Simulation summary

Formula & Space group & System & Functional & Remark & Result \\
\hline
Al1 Ga1 Sb2 & P$\bar{4}$m2 & Ir incorporated on the Ga sublattice (Ir$_\text{Ga}$), alloy with an ordered atomic arrangement & G0W0@r²SCAN + r²SCAN+rVV10 relaxation energies & spin-orbit coupling matters here, and is left out; less sure for a partly filled d or f shell; a lower state may be missing; not converged with the cell's size; not checked against measurements & (+/0) defect level above the top of the valence band 0.46 eV; (0/−) defect level above the top of the valence band 0.83 eV \\
4H-carborundum & - & Pt incorporated on the Si sublattice (Pt$_\text{Si}$), 4H polytype, charge -1, spin 3/2, on the hexagonal site of Si, about C3v symmetry, nucleus: C with 4 Si at 1.87 to 1.90 Å, 4.8 Å from the atom with the most spin, mean of 3 alike & PBEsol on HSE06 geometries & - & ¹³C Fermi contact term a 3.97 MHz; dipolar ¹³C hyperfine coupling constant T (A∥ = a$_{iso}$ + 2T) 0.64 MHz; integrated spin magnetization in the atom's Voronoi volume 0.018 electrons \\
surface reaction H$_2$O_ads → OH_ads + H_ads on Mo(321) with 7.2 × 10¹⁴ cm⁻² of preadsorbed Cl & - & periodic surface cell of 1.11 square nanometres & harmonic transition-state theory on RPBE//rev-vdW-DF2 & any barrier to entering the layer is left out & log10 γ (reaction probability per gas-phase collision with the surface, no blocking by the layer, 300 °C) -5.1 \\
gas-phase addition reaction of RuOF$_4$ with HBr giving Ru(OH)BrF$_4$ & - & - & transition-state theory with Eckart tunneling on ωB97M-V//ωB97X-D3(BJ) & not checked against measurements; spin-contaminated; part of the path wasn't followed, so the barrier may be higher; needs a change of spin, so may be far slower; another path, which needs no crossing of spins, may set the rate; a far lower saddle may exist; may be far slower at low pressure & log10 k (k in cm³ molecule⁻¹ s⁻¹, 100 °C, triplet path, high-pressure limit) -29.4; log10 k (k in cm³ molecule⁻¹ s⁻¹, 200 °C, triplet path, high-pressure limit) -25.8; log10 k (k in cm³ molecule⁻¹ s⁻¹, 300 °C, triplet path, high-pressure limit) -23.3; log10 k (k in cm³ molecule⁻¹ s⁻¹, 400 °C, triplet path, high-pressure limit) -21.6 \\
interstitial H near the interface of SiO2 on Si(001) under 1.5% biaxial tension & - & 1.2 Å into the amorphous SiO2 from interface 1, bonded to 1 Si at charge +1, bonded to 1 H at charge -1, Fermi level at the VBM of Si, against H2 molecules & r2SCAN meta-GGA & one site in one model; includes a wider rearrangement of the stack; not checked against measurements & defect formation energy in charge state +1 0.11 eV \\
β-phase Si$_3$N$_4$ (0001) surface functionalized with NH$_2$ at 6.0 groups/nm² and NH at 6.0 groups/nm² & - & etch step (*N)2(*NH)SiBr + HF(g) + H2O(g) → (*N)2(*NH)SiF + HBr(g) + H2O(g) (HF replacing Br, with H2O as the proton's relay), lateral cell size: 1.50 nm² & HSE06-D3(BJ)//r²SCAN+rVV10 & not checked against measurements; a proton is already shared or passed in the adsorbed state & coadsorption energy E$_{coads}$ of both reactant molecules (negative = bound) -1.34 eV \\
Si2N2O & Cmc21 & Bi on Si's site, in its lowest form at each charge & r2SCAN meta-GGA & not checked against measurements & relaxation volume at charge +1, Fermi level at the top of the valence band 9.0 Å3; relaxation volume for q = +1, E$_F$ at the CBM 19.7 Å3; slope of defect formation energy vs. (001) biaxial tensile strain, charge state +1, Fermi level at VBM -131 meV/%; formation energy change per unit tensile strain under [100] uniaxial stress, q = +1, E$_F$ at the valence band maximum -63 meV/% \\
clean GaN(10$\bar{1}$0) surface & - & Si atom (in C2H7Si; bonded to H and 2 C, and to N of the surface) of reacted SiHMe3 (split into C2H7Si (on N) and CH3 (on Ga)), at a coverage of 1.01/nm² & HSE06 ΔSCF on r²SCAN+rVV10 geometries & its lab check passed, but had no case like this; other products may be lower & Si 2p3/2 core-level binding energy (CLBE, from the surface's pre-adsorption vacuum level, aligned to one measured peak) 106.10 eV \\
Y$_2$O$_3$ in its bulk form & Ia-3 & etch reaction 1/2 Y2O3(s) + 3 Htfac(g) → Y(tfac)3(g) + 1.5 H2O(g) (tfac = trifluoroacetylacetonate) & r²SCAN+rVV10 & - & overall reaction energy per atom removed -0.42 eV \\
aluminium nitride (AlN) & - & Ge incorporated on the Al sublattice next to a N-site vacancy (Ge$_\text{Al}$–V$_\text{N}$), spin magnetic moments of 1 and 0 μB in charge states -1 and -2, respectively, metastable in charge state -2 & r2SCAN meta-GGA & one charge is never the lowest (negative U); this method missed its lab check & (−/2−) defect level above the top of the valence band 4.64 eV; (−/2−) defect level below the bottom of the conduction band 0.26 eV \\
pristine Ru(0001) slab & - & band of the skeletal bend at C bonded to O and Ru (mixed with the skeletal bend at Ru bonded to C and 9 Ru; 2 modes per cell) at the reacting site after the step CoCp(CO)2 → Co(C5H5)(CO)* + CO*, slab model with a cell area of 1.0 nm² & r²SCAN+rVV10 & not checked against measurements; the product may have lower forms & infrared band strength per cell for out-of-plane polarisation 0.0 km/mol \\
the reaction Ni(tmeda)Cl2* + Al* → Ni(tmeda)Cl* + AlCl* on Al/Ni-terminated NiAl(110) precovered with 12.2 Al per nm² & - & 1.64 nm² cell, tmeda: tetramethylethylenediamine & optB88-vdW//rev-vdW-DF2 & the same calculation in rev-vdW-DF2 missed its lab check on clean surfaces' barriers; an adsorbed state may be short-lived; it may split as it lands; the surface itself rearranges & activation barrier with respect to the separately adsorbed reactants 0.37 eV \\
elementary step Hf(NH$_3$)Br$_2$* → Hf(NH$_3$)Br* + Br* at the Hf/N-terminated (100) surface of HfN & - & - & harmonic transition-state theory on optB88-vdW//rev-vdW-DF2 & the same calculation in rev-vdW-DF2 missed its lab check on barriers; a lower minimum than the products' lies just after the saddle & 300 °C reverse rate constant per site at unit coverages, log10(k/s⁻¹) 11.7 \\
WCl$_5$ over fluorinated β-Ga$_2$O$_3$(010) bearing F at 2.9 nm⁻² in terminal and 8.7 nm⁻² in bridging sites & - & molecular adsorption, coverage 0.73 nm⁻² & r²SCAN+rVV10 & not checked against measurements; the surface is metastable, as it has a lower form; at best metastable, as a reacted form is lower in r2SCAN+rVV10; a bond of the surface opens & adsorption energy E$_{ads}$ (negative = exothermic) -2.30 eV \\
($\bar{1}$11)-oriented monoclinic ZrO$_2$ after surface hydroxylation (4.5 × 10¹⁴ OH/cm² in bridging sites) & - & N atom (in C16H41HfN4; bonded to 2 C and Hf; N-C 1.45 to 1.46 Å, N-Hf 2.06 Å; one of 2 alike) of reacted Hf(NEt2)4 (turned into C16H41HfN4 (with H from the slab, on O)), at a coverage of 0.56/nm² & r²SCAN on r²SCAN+rVV10 geometries & other products may be lower & ground-state Bader charge of N -1.29 e; Bader atomic charge q(N) in the core-hole final state, hole charge counted -1.20 e; core-hole-induced increase in the adsorbate's Bader electron count (overestimates CT) 0.09 \\
Ta(110) with its terrace covered by 3.3 F per nm² & - & etch step *TaOF + *F → TaOF2(g) (the Ta is an adatom, and takes F from the terrace), in-plane supercell area: 1.23 nm2 & RPBE//r²SCAN+rVV10 & not checked against measurements; its electronic state is in doubt; the open-shell product is less sure & energy of the desorbed gaseous product relative to its adsorbed state 2.56 eV \\
initially bare wurtzite ZnO(10$\bar{1}$0) after substituting 2 Br for each of 1.5 O per nm² & - & removal of one surface atom as ZnBr2(g), in-plane supercell area: 1.34 nm2 & rev-vdW-DF2//r²SCAN+rVV10 & not checked against measurements; a rebuilt layer, which a real surface needn't reach; an upper bound & E$_{removal}$ (easiest site found, any ligands from the surface) 2.55 eV \\
Pb single atom + V_S(top) in free-standing 1T-TiS$_2$ monolayer & - & where the adatom comes to rest after approaching the upper face & r²SCAN+rVV10 & this method missed its lab check & vertical displacement from the sheet midplane, upward positive 2.44 Å \\
low-density amorphous structure of InGaZnO$_4$ at 5.24 grams per cubic centimetre & - & In atom (neighbours O at 2.09, 2.10, 2.15, 2.18 and 2.22 Å; nearest metal Zn at 3.21 Å; 3.49 Å from the defect) at an O vacancy with one H 4.1 Å away (charge 0; as H on metal; the missing O was bonded to 2 In and 1 Zn; the metals nearest to the vacant site are In at 1.8 Å, In at 1.9 Å, Zn at 2.2 Å, Zn at 2.5 Å and In at 3.5 Å) & LAK on r²SCAN geometries & a learned potential made the glass; this form is never the stable one in HSE06 & local s spin magnetization inside the PAW sphere 0.002 electrons; on-site p spin magnetisation within the PAW radius 0.000 electrons; d contribution to the atomic spin moment inside the PAW sphere 0.000 electrons \\
amorphous In-Ga-Zn oxide (In:Ga:Zn = 3:1:1) & - & 13 non-hydroxyl O atoms (those within 4 Å of the defect) at interstitial H (charge -1; as a hydroxyl; nearest metals Ga at 2.4 Å, Zn at 2.5 Å, In at 2.6 Å, In at 2.8 Å and In at 2.9 Å) & r2SCAN meta-GGA & not checked against measurements; a learned potential made the glass; it may ionize in a larger cell; metals trap two of the electrons, and in HSE06 such forms are almost never as stable as charge +1; includes a lasting rearrangement of the glass; without the cell's charged background, about 0.2 eV higher per unit of positive charge & average initial-state O 1s core-level binding energy shift relative to the same atoms in the defect-free structure 0.04 eV \\
the product complex of the gas-phase ligand exchange RhCl(CO)2 + Ga(CH3)3 → Rh(CH3)(CO)2 + Ga(CH3)2Cl & - & singlet & ωB97X-D3(BJ) & - & Ga–Cl distance (bond formed in the reaction) 2.36 Å; Mayer bond order of the Ga–Cl bond formed in the reaction 0.53 \\
non-crystalline SiC hydrogenated to 42 at.% H (cell formula Si$_{40}$C$_{44}$H$_{60}$) & - & reaction Si-CH3 + H2S → Si-SH + CH4 of one molecule with one Si-CH3 bond, single bond site chosen for a low-lying transition state (Si–C, 1.87 Å), Si attacked with 1 H and 3 C bonded, C leaving with 3 H and 1 Si bonded at 107°, 112° and 114° to the bond & PBE0-D3(BJ) on r²SCAN+rVV10 geometries & the glass is a bond-switching model & computed E$_g$ (Γ point, unreacted cell without the molecule) 4.32 eV; computed E$_g$(Γ) of the cell in the reactant complex 4.35 eV; computed gamma-point energy gap of the simulation cell at the TS geometry 3.63 eV; computed zone-centre energy gap of the cell at the product geometry 4.30 eV \\
CuAu-I ordered InGaAs$_2$ & P$\bar{4}$m2 & Pd incorporated on the Ga sublattice (Pd$_\text{Ga}$), ordered alloy, ground-state structure in each charge state & DD-r²SCAN & the spin is unsure; not checked against measurements & lowest principal value of the elastic dipole tensor for q = -1, E$_F$ = E$_{VBM}$ (positive = expansive) -6.0 eV; elastic dipole P$_{mid}$ (intermediate eigenvalue, positive for outward expansion of the crystal), charge -1, E$_F$ = VBM 1.3 eV; most positive principal value of the elastic dipole tensor for charge state -1, Fermi level pinned at the VBM (positive for an expansive defect) 1.3 eV \\
α-cristobalite SiO2(101) with 4.9 single silanols per nm² & - & C atom (in C4H13N2OSi; bonded to 3 H and N; one of 4 alike) of the adsorbed product of the step O-SiH(NMe2)2* + H2O2 → O-Si(NMe2)2(OH)* + H2O (earlier: SiH(NMe2)3 binds at O-H and loses NMe2 as HNMe2), coverage 0.61 per nm² & r²SCAN+rVV10 & the product may have lower forms & length of the shortest carbon–hydrogen bond 1.09 Å; longest C-H bond distance 1.10 Å; d(C–N) 1.46 Å; vertical offset Δz from the highest non-H atom of the pre-adsorption surface 2.4 Å \\